Calculated properties

Po₂S in R3m, no. 160 by HSE06 hybrid DFT → computed smallest valence-to-conduction band separation at the same k-point 1.28 eV
half-Heusler ErNiSb in F-43m by r2SCAN+rVV10 → mass density 9.48 g/cm^3, decomposition energy (negative if stable) -118 meV atom⁻¹
C₂S₂U₅ in R3̄m, no. 166 by r2SCAN meta-GGA → average volume per atom 18.4 A^3/atom
B₂KNbO₆ in R3̄m, no. 166 by r2SCAN meta-GGA → mass density 3.30 g/cm^3, decomposition energy (negative if stable) 22 meV atom⁻¹, cohesive energy 6.35 eV per atom
LiSbSe₂ in R3̄m, no. 166 by HSE06 hybrid DFT → computed smallest valence-to-conduction band separation at the same k-point 1.06 eV
AgBr₆LaRb₂ in Fm3̄m, no. 225 by HSE06 hybrid DFT → average volume per atom 38.4 A^3/atom
Br₆CaRb₄ in R3̄c, no. 167 by r2SCAN+rVV10 → ΔE_f -2.10 eV per atom
Fe₂Na₂S₃Se in P2₁, no. 4 by r2SCAN meta-GGA → mass density 2.89 g/cm^3, decomposition energy (negative if stable) 2 meV atom⁻¹, cohesive energy 3.74 eV per atom
MnFeO2 in C2/m, gap: HSE06, wavelength: 589, thickness: 500 by an independent-particle absorption spectrum (r2SCAN+U, shifted to HSE06's gap) → computed blueshift of the optical absorption onset from the electronic band gap 1.40 eV, polarization-dependent absorption edge shift 0.43 eV, abs. coeff. (589 nm) 0.00 per μm, theoretical maximum solar cell efficiency for a film 500 nm thick 1.8 %, refractive index at a wavelength of 589 nm 2.24, birefringence at 589 nm 0.030
GaNi₂ in P6₃/mmc, no. 194 by r2SCAN meta-GGA → mass density 9.05 g/cm^3, decomposition energy (negative if stable) 32 meV atom⁻¹, cohesive energy 4.35 eV per atom, total density of states (TDOS) at E_F 0.39 per eV per atom
LiZrPtTl in F-43m by r2SCAN+rVV10 → mass density 11.88 g/cm^3, cohesive energy 4.67 eV per atom
La₄O₄Sb₃ in Amm2, no. 38 by r2SCAN+rVV10 → average volume per atom 23.3 A^3/atom
Rb2NiO3 in Cmcm by r2SCAN+rVV10 → ΔE_f -1.26 eV per atom
KLa2Pt3As3 in P3m1 by r2SCAN meta-GGA → net magnetic moment μ 0.00 μ_B/atom
In₃Zr in I4/mmm, no. 139 by the RPA on formation and cohesion (on PBEsol's orbitals) (remark: from hcp Zr and fcc In) → formation energy in the random phase approximation -0.31 eV per atom
Br₆In₂Ti in P4/mnc, no. 128 by r2SCAN+rVV10 → average volume per atom 29.4 A^3/atom